Computed values

Crystal; Space group; System; Theory; Remark; Surface formation energy [J m⁻²]
Mn5Fe2Ni3; P4/mmm; (110) surface, 8.1 Å film; PET-OMat-S (machine-learned potential); -; 2.0
Rh5V (010); #65; film thickness 11.2 Å; r2SCAN+SOC; doubtful: it includes the strain energy of another functional's geometry; 2.3
IrO6Sc2 (001); #136; film thickness 18.7 Å; DFT (LDA); doubtful: it includes the strain energy of another functional's geometry; 1.6
CoTa5 (100); #12; film thickness 4.8 Å; MACE-MPA-0 (machine-learned potential); -; 2.7
KNa2P (010); #59; film thickness 6.4 Å; DFT-PBEsol; -; 0.3
MnCo2Al3; P4/mmm; (110) surface, 6.0 Å film; DFT-PBEsol; -; 2.3
Hf2MoN2Ti (010); #38; film thickness 3.7 Å; hybrid DFT (HSE06); doubtful: it includes the strain energy of another functional's geometry; 2.7
Cu5Rh (110); #123; film thickness 7.3 Å; hybrid DFT (HSE06); doubtful: it includes the strain energy of another functional's geometry; 1.6
La5Se4S; I4/mmm; (100) surface, 6.3 Å film; PET-OMat-S (machine-learned potential); -; 0.8
Cr5V4 (110); #139; film thickness 12.2 Å; mBEEF; doubtful: it includes the strain energy of another functional's geometry; 3.0
ClCsF2 (100); #12; film thickness 12.5 Å; PBEsol+D3; doubtful: it includes the strain energy of another functional's geometry; 0.1
Br2Cl2MgRb2 (001); #139; film thickness 8.4 Å; SCAN; doubtful: it includes the strain energy of another functional's geometry; 0.1